r2SCAN predicts that ThS (Fm-3m) (anion: S) has an energy of hydrolysis to H2S of -2.18 eV per H₂O.